Calculated properties

According to r²SCAN, Ta2Nb2CN3 (I4/mmm) (-1.5% biaxial strain in the (001) plane) has a strain along the (001) plane normal of 0.612 %.

According to r²SCAN, the lead zirconium niobium oxide Pb3ZrNb2O9 (No. 123) (+1% biaxial strain in the (001) plane) has a strain along the (001) plane normal of -0.621 %.

At the r²SCAN level, the chromium niobium fluoride CrNbF6 (No. 139) (+1.5% biaxial strain in the (001) plane) shows a strain along the (001) plane normal of -0.604 %.

At the PBEsol level, chalcopyrite CuGaSe2 (-0.8% biaxial strain in the (001) plane) shows a strain along the (001) plane normal of 0.979 %.

According to PBEsol, rutile SnO2 (No. 136) (+0.8% biaxial strain in the (001) plane) has a strain along the (001) plane normal of -0.549 %.

At the PBE level, the indium gallium phosphide In3GaP4 (No. 115) (-0.8% biaxial strain in the (001) plane) shows a strain along the (001) plane normal of 0.793 %.

At the PBE level, the strontium calcium ruthenium oxide SrCaRu2O6 (No. 121) (-0.5% biaxial strain in the (001) plane) shows a strain along the (001) plane normal of 0.387 %.

According to PBEsol, the barium lead niobium oxide BaPbNb2O6 (No. 99) (-1% biaxial strain in the (001) plane) has a strain along the (001) plane normal of 0.571 %.

According to PBEsol, CoNi3Al4 intermetallic (No. 123) (-0.75% biaxial strain in the (001) plane) has a strain along the (001) plane normal of 1.096 %.

At the r²SCAN level, Ge1 Pb6 Sn1 (No. 111) (-0.75% biaxial strain in the (001) plane) shows a strain along the (001) plane normal of 0.881 %.

According to PBE, BaNi2P2 (I4/mmm) (-1% biaxial strain in the (001) plane) has a strain along the (001) plane normal of 1.160 %.

According to PBEsol, the lanthanum aluminum nickel oxide La2AlNiO6 (No. 123) (-1% biaxial strain in the (001) plane) has a strain along the (001) plane normal of 0.646 %.

At the PBEsol level, SrCaPbTiO6 (I-4) (-0.75% biaxial strain in the (001) plane) shows a strain along the (001) plane normal of 0.519 %.

At the r²SCAN level, Pb4C3Ge (P-4m2) (+2% biaxial strain in the (001) plane) shows a strain along the (001) plane normal of -2.334 %.

At the PBEsol level, body-centered tetragonal ZnO (+3% biaxial strain in the (001) plane) shows a strain along the (001) plane normal of -3.017 %.

According to PBE, Co5 Ge2 Si3 (No. 123) (+0.5% biaxial strain in the (001) plane) has a strain along the (001) plane normal of -0.618 %.